Computed values

- α-aluminum(III) oxide (R-3c), Cu<sub>i</sub>, most stable geometry for each charge state: DD-r2SCAN (remark: the supercell may bias an open shell's anisotropy; not checked against measurements) lowest diagonal component of the elastic dipole tensor in its principal axes, for charge state +3 and a Fermi level at the valence band edge (positive if it swells the crystal) 8.4 eV, elastic dipole tensor, middle principal component, q = +3, E<sub>F</sub> at VBM, positive if the defect expands the lattice 8.4 eV, largest principal value of the elastic dipole tensor in charge state +3 with the Fermi level at the VBM (positive for lattice expansion) 50.8 eV
- wurtzite AlN (P63mc), In on Al's site next to a vacancy of Al, in the lowest form on its migration path: HSE06 hybrid DFT (remark: a rival form or path lies close; not checked against measurements) lowest diagonal component of the elastic dipole tensor in its principal axes, for charge state -3 and a Fermi level at the valence band edge (positive if it swells the crystal) -5.2 eV, elastic dipole tensor, middle principal component, q = -3, E<sub>F</sub> at VBM, positive if the defect expands the lattice 34.2 eV, largest principal value of the elastic dipole tensor in charge state -3 with the Fermi level at the VBM (positive for lattice expansion) 34.2 eV
- beta-trisilicon tetranitride, Va<sub>N</sub>-C<sub>N</sub>, most stable geometry for each charge state: HSE06 hybrid DFT (remark: not checked against measurements) algebraically smallest eigenvalue of P<sub>ij</sub>, the elastic dipole tensor, in the 0 charge state (positive if the crystal expands) -0.2 eV, P<sub>2</sub> (q = 0), elastic dipole tensor eigenvalue with P<sub>1</sub> ≤ P<sub>2</sub> ≤ P<sub>3</sub> (positive for expansion) 0.3 eV, P<sub>1</sub> in the 0 charge state (elastic dipole principal values ordered P<sub>1</sub> ≥ P<sub>2</sub> ≥ P<sub>3</sub>, positive for dilatation of the crystal) 2.7 eV
- zinc monoxide (ZnO), Va<sub>Zn</sub>-Al<sub>Zn</sub>, in the most stable geometry along its diffusion pathway: DFT (PBEsol) (remark: a rival form or path lies close; not checked against measurements) lowest diagonal component of the elastic dipole tensor in its principal axes, for charge state -1 and a Fermi level at the valence band edge (positive if it swells the crystal) -4.2 eV, elastic dipole tensor, middle principal component, q = -1, E<sub>F</sub> at VBM, positive if the defect expands the lattice -3.6 eV, largest principal value of the elastic dipole tensor in charge state -1 with the Fermi level at the VBM (positive for lattice expansion) -2.4 eV
- elemental silicon (Si), F<sub>i</sub>-S<sub>Si</sub>, most stable geometry for each charge state: HSE06 hybrid DFT lowest diagonal component of the elastic dipole tensor in its principal axes, for charge state +1 and a Fermi level at the valence band edge (positive if it swells the crystal) 0.2 eV, elastic dipole tensor, middle principal component, q = +1, E<sub>F</sub> at VBM, positive if the defect expands the lattice 0.2 eV, largest principal value of the elastic dipole tensor in charge state +1 with the Fermi level at the VBM (positive for lattice expansion) 20.3 eV
- indium gallium zinc oxide (InGaZnO<sub>4</sub>) (P2/m), Rh<sub>Ga</sub>, ordered cation sublattice, most stable configuration taken separately for each charge state: DD-r2SCAN (remark: not checked against measurements) lowest diagonal component of the elastic dipole tensor in its principal axes, for charge state +2 and a Fermi level at the valence band edge (positive if it swells the crystal) 4.6 eV, elastic dipole tensor, middle principal component, q = +2, E<sub>F</sub> at VBM, positive if the defect expands the lattice 8.2 eV, largest principal value of the elastic dipole tensor in charge state +2 with the Fermi level at the VBM (positive for lattice expansion) 13.1 eV
- 4H-carborundum (P6<sub>3</sub>mc), Fe<sub>i</sub>, most stable geometry for each charge state: HSE06 hybrid DFT (remark: not checked against measurements) lowest diagonal component of the elastic dipole tensor in its principal axes, for charge state +1 and a Fermi level at the valence band edge (positive if it swells the crystal) 8.2 eV, elastic dipole tensor, middle principal component, q = +1, E<sub>F</sub> at VBM, positive if the defect expands the lattice 16.0 eV, largest principal value of the elastic dipole tensor in charge state +1 with the Fermi level at the VBM (positive for lattice expansion) 16.0 eV
- m-hafnium(IV) oxide, Va<sub>O</sub>-Sn<sub>Hf</sub>, most stable geometry for each charge state: HSE06 hybrid DFT (remark: not checked against measurements) lowest diagonal component of the elastic dipole tensor in its principal axes, for charge state +2 and a Fermi level at the valence band edge (positive if it swells the crystal) -5.8 eV, elastic dipole tensor, middle principal component, q = +2, E<sub>F</sub> at VBM, positive if the defect expands the lattice 2.6 eV, largest principal value of the elastic dipole tensor in charge state +2 with the Fermi level at the VBM (positive for lattice expansion) 4.5 eV
- MnP-type nickel monosilicide, In<sub>Ni</sub>: RPBE (remark: not checked against measurements) lowest eigenvalue of the elastic dipole tensor (positive for lattice expansion) 12.7 eV, intermediate principal elastic dipole component (sign convention: positive = expansive) 17.7 eV, elastic dipole tensor, max. principal value (> 0 for expansion) 18.6 eV
- wurtzite GaN (P63mc), interstitial Fe, in its lowest form at each charge: DD-r2SCAN (remark: not checked against measurements) lowest diagonal component of the elastic dipole tensor in its principal axes, for charge state +2 and a Fermi level at the valence band edge (positive if it swells the crystal) 10.6 eV, elastic dipole tensor, middle principal component, q = +2, E<sub>F</sub> at VBM, positive if the defect expands the lattice 18.1 eV, largest principal value of the elastic dipole tensor in charge state +2 with the Fermi level at the VBM (positive for lattice expansion) 20.0 eV
- β-Ga2O3 (C2/m), Au on Ga's site, in its lowest form at each charge: DD-r2SCAN (remark: the supercell may bias an open shell's anisotropy; not checked against measurements) lowest diagonal component of the elastic dipole tensor in its principal axes, for charge state +1 and a Fermi level at the valence band edge (positive if it swells the crystal) 4.2 eV, elastic dipole tensor, middle principal component, q = +1, E<sub>F</sub> at VBM, positive if the defect expands the lattice 6.3 eV, largest principal value of the elastic dipole tensor in charge state +1 with the Fermi level at the VBM (positive for lattice expansion) 12.4 eV
- quartz (silicon(IV) oxide) (P3<sub>2</sub>21), Cu<sub>i</sub>-C<sub>Si</sub>, most stable geometry for each charge state: HSEsol (remark: the supercell may bias an open shell's anisotropy; not checked against measurements) lowest diagonal component of the elastic dipole tensor in its principal axes, for charge state +2 and a Fermi level at the valence band edge (positive if it swells the crystal) -8.8 eV, elastic dipole tensor, middle principal component, q = +2, E<sub>F</sub> at VBM, positive if the defect expands the lattice -6.3 eV, largest principal value of the elastic dipole tensor in charge state +2 with the Fermi level at the VBM (positive for lattice expansion) 6.3 eV
- rutile germanium(IV) oxide (P4<sub>2</sub>/mnm), Cu<sub>Ge</sub>, most stable geometry for each charge state: HSE06 hybrid DFT (remark: the supercell may bias an open shell's anisotropy; not checked against measurements) lowest diagonal component of the elastic dipole tensor in its principal axes, for charge state -2 and a Fermi level at the valence band edge (positive if it swells the crystal) 6.1 eV, elastic dipole tensor, middle principal component, q = -2, E<sub>F</sub> at VBM, positive if the defect expands the lattice 11.0 eV, largest principal value of the elastic dipole tensor in charge state -2 with the Fermi level at the VBM (positive for lattice expansion) 20.3 eV
- HfZrO4 (Pc), S on O's site, an ordered alloy, in its lowest form at each charge: HSE06 hybrid DFT (remark: not checked against measurements) lowest diagonal component of the elastic dipole tensor in its principal axes, for charge state +2 and a Fermi level at the valence band edge (positive if it swells the crystal) 7.8 eV, elastic dipole tensor, middle principal component, q = +2, E<sub>F</sub> at VBM, positive if the defect expands the lattice 23.5 eV, largest principal value of the elastic dipole tensor in charge state +2 with the Fermi level at the VBM (positive for lattice expansion) 25.5 eV
- monoclinic zirconium(IV) oxide (P2<sub>1</sub>/c), Ta<sub>Zr</sub>, most stable geometry for each charge state: DD-r2SCAN (remark: not checked against measurements) lowest diagonal component of the elastic dipole tensor in its principal axes, for charge state +1 and a Fermi level at the valence band edge (positive if it swells the crystal) -9.3 eV, elastic dipole tensor, middle principal component, q = +1, E<sub>F</sub> at VBM, positive if the defect expands the lattice -5.4 eV, largest principal value of the elastic dipole tensor in charge state +1 with the Fermi level at the VBM (positive for lattice expansion) -3.5 eV
- diamond-cubic Ge (Fd-3m), interstitial H, in the lowest form on its migration path: HSE06 hybrid DFT (remark: the same calculation in r2SCAN missed its lab check) lowest diagonal component of the elastic dipole tensor in its principal axes, for charge state -1 and a Fermi level at the valence band edge (positive if it swells the crystal) 1.9 eV, elastic dipole tensor, middle principal component, q = -1, E<sub>F</sub> at VBM, positive if the defect expands the lattice 1.9 eV, largest principal value of the elastic dipole tensor in charge state -1 with the Fermi level at the VBM (positive for lattice expansion) 2.2 eV
- rutile tin(IV) oxide (P4<sub>2</sub>/mnm), H<sub>i</sub>, in the most stable geometry along its diffusion pathway: DFT (PBEsol) (remark: not checked against measurements) lowest diagonal component of the elastic dipole tensor in its principal axes, for charge state +1 and a Fermi level at the valence band edge (positive if it swells the crystal) -3.1 eV, elastic dipole tensor, middle principal component, q = +1, E<sub>F</sub> at VBM, positive if the defect expands the lattice 2.6 eV, largest principal value of the elastic dipole tensor in charge state +1 with the Fermi level at the VBM (positive for lattice expansion) 7.1 eV
- gallium monoarsenide (GaAs), Ti<sub>Ga</sub>, most stable geometry for each charge state: DD-r2SCAN algebraically smallest eigenvalue of P<sub>ij</sub>, the elastic dipole tensor, in the 0 charge state (positive if the crystal expands) 2.4 eV, P<sub>2</sub> (q = 0), elastic dipole tensor eigenvalue with P<sub>1</sub> ≤ P<sub>2</sub> ≤ P<sub>3</sub> (positive for expansion) 2.4 eV, P<sub>1</sub> in the 0 charge state (elastic dipole principal values ordered P<sub>1</sub> ≥ P<sub>2</sub> ≥ P<sub>3</sub>, positive for dilatation of the crystal) 4.0 eV